DFT results

Co_Ru substitution at the CSL Σ7 (321)[-111] symmetric tilt boundary in RuAl (CsCl structure), most stable site, one solute atom per 1.00 nm² by r²SCAN → minimum Co-Al distance from the solute 2.45 Å, minimum Co-Ru distance from the solute 2.57 Å, QTAIM charge of the Co solute -1.27 e, Hirshfeld magnetic moment of the Co solute 1.31 μB, Voronoi cell volume of the Co solute 12.5 Å^3